{"compound": "AlH(CH3)2* dissociating to Al(CH3)2* + H* on Al/Ni-terminated NiAl(110) at 2.4 acac/nm²", "system": "1.64 nm² cell, acac: acetylacetonate", "method": "harmonic transition-state theory on rev-vdW-DF2", "remark": "this method missed its lab check on clean surfaces' barriers; an adsorbed state may be short-lived", "log10 k_f(200 °C) in s⁻¹": 13.0, "log10 k_f(300 °C) in s⁻¹": 13.1, "log10 k_f(400 °C) in s⁻¹": 13.1}
{"compound": "dried a-SiO2 slab with a free OH coverage of 1.4 nm⁻² and strained Si exposed at the surface", "system": "C atom (bonded to 3 H and O; C-O 1.44 Å; one of 2 alike) of intact adsorbed SiPh(OMe)3, 0.69 nm⁻² coverage", "method": "r2SCAN on r2SCAN+rVV10 geometries", "remark": "one small patch, and a learned potential made the glass; the surface is metastable, as it has a lower form; at best metastable, as a reacted form is lower", "atoms-in-molecules (AIM) charge on C in the ground state [e]": 0.48, "Bader charge of C with the core hole (hole charge included) [e]": -0.59, "gain in QTAIM electron population of the adsorbate due to the core hole (exaggerates the charge transfer)": 0.07, "initial-state ΔBE(C 1s) range across like atoms (max − min) [eV]": 0.09}
{"compound": "aluminum arsenide AlAs", "system": "Ta_Al center, defect charge +2, concentration 1e20 cm⁻³, carrier-phonon scattering not included", "method": "PBEsol (partly with r2SCAN force constants) + T-matrix and Boltzmann transport", "remark": "the same calculation in r2SCAN missed its lab check on dopants that give free carriers; the defect's scattering is probably a little low; from a small supercell, whose images affect the defect strongly", "average phonon-defect scattering rate at 0.5 THz due to force-constant changes only [ns⁻¹]": 0.054, "average phonon-defect scattering rate at 1 THz due to force-constant changes only [ns⁻¹]": 1.0, "average phonon-defect scattering rate at 1.5 THz due to force-constant changes only [ns⁻¹]": 7.4, "average phonon-defect scattering rate at 2 THz due to force-constant changes only [ns⁻¹]": 45, "average phonon-defect scattering rate at 3 THz due to force-constant changes only [ns⁻¹]": 66, "average phonon-defect scattering rate at 4 THz due to force-constant changes only [ns⁻¹]": 62}
{"compound": "rutile GeO2", "system": "W_Ge center, spin state with total moment 1 μB for defect charge +1 and 2 μB for defect charge 0", "method": "HSE06", "(+/0) CTL above the VBM [eV]": 3.37, "donor ionization energy (+/0) [eV]": 0.40}